With PBE+U, we obtain for Li5VNi4O10 in R-3m a net spin moment of 0.30 μB/atom.
With PBEsol, we obtain for trigonal MnFe2 in P-3m1, trigonal (ε_biax = -1.5% in the (10-10) plane) a net spin moment of 1.70 μB/atom.
Calculations on NaNi2AgF7 in C2/c with r2SCAN yield a net spin moment of 0.09 μB/atom.
With PBE+U, we obtain for Cu2NiZr2F14 in C2/m a net spin moment of 0.10 μB/atom.
With LDA, we obtain for rhombohedral AgCrTe2 in R3m, rhombohedral (ε_biax = +3% in the (0001) plane) a net spin moment of 0.76 μB/atom.
With PBEsol, we obtain for monoclinic Co2PdFe in P2_1/m, monoclinic (ε_biax = -2.25% in the (001) plane) a net spin moment of 1.56 μB/atom.
Calculations on tetragonal CoNiZnSn in P4mm, tetragonal (ε_biax = -1.2% in the (001) plane) with PBE yield a net spin moment of 0.19 μB/atom.
Calculations on rhombohedral Bi2RuFeO6 in R3, rhombohedral (ε = +3.6% along [0001], all other strain components zero) with r2SCAN yield a net spin moment of 0.48 μB/atom.
With PBE, we obtain for monoclinic Na2InCrO4 in C2/m, monoclinic (ε_biax = +1.5% in the (001) plane) a net spin moment of 0.38 μB/atom.
Calculations on monoclinic MnCl2 in C2/m, monoclinic (ε_biax = -3.6% in the (001) plane) with HSE06 yield a net spin moment of 0.00 μB/atom.
Calculations on hexagonal SbVSe4 in P-6m2, hexagonal (ε_biax = -1% in the (0001) plane) with PBE+D3(BJ) yield a net spin moment of 0.15 μB/atom.
In the lab, unstrained FeCoMnNi (fcc, Fm-3m) shows a saturation moment per atom of 0.19 μB (as-cast, not at 0 K). With revTPSS, we obtain for orthorhombic FeCoMnNi in Pmmm, orthorhombic (ε = +2% along [100], all other strain components zero) a net spin moment of 1.23 μB/atom.
With PBE, we obtain for rhombohedral ordered EuGa0.5Al1.5 in R-3m, rhombohedral a net spin moment of 2.32 μB/atom.
Calculations on Pr2CoTiO6 in Fm-3m with HSE06 (remark: doubtful: the run may have ended in a false, metastable or unconverged electronic or spin state) yield a net spin moment of 0.50 μB/atom.
Calculations on rhombohedral Fe2Co2Ni in R3m, rhombohedral with PBE yield a net spin moment of 1.80 μB/atom.
Calculations on tetragonal Pb2HfRuO6 in P4mm, tetragonal with RPBE yield a net spin moment of 0.17 μB/atom.
With PBEsol, we obtain for orthorhombic Re3Fe3Pt2 in Amm2, orthorhombic a net spin moment of 0.42 μB/atom.
Calculations on antifluorite K2OsBr6 with LDA yield a net spin moment of 0.20 μB/atom.
Calculations on monoclinic V6O13 in C2/m, monoclinic (ε_biax = -1% in the (001) plane) with PBE yield a net spin moment of 0.21 μB/atom.
With revPBE, we obtain for KCu3VS4 in P-43m a net spin moment of 0.11 μB/atom.
In experiments on unstrained Na2NiAlF7 (Imma), the saturation moment per atom is 0.00755 μB (spontaneous moment, extrapolated to 0 K, magnetisation). Calculations on orthorhombic Na2NiAlF7 in Imma, orthorhombic (strained +3.6% in shear between [100] and [001]) with r2SCAN yield a net spin moment of 0.18 μB/atom.
With PBEsol, we obtain for rhombohedral CaCeFe2O6 in R32, rhombohedral (pressure: 2 GPa) a net spin moment of 0.53 μB/atom.
Calculations on WVS4 in P-6m2 with LDA (VWN) yield a net spin moment of 0.04 μB/atom.
With r2SCAN, we obtain for double perovskite Y2CoMnO6 a net spin moment of 0.60 μB/atom.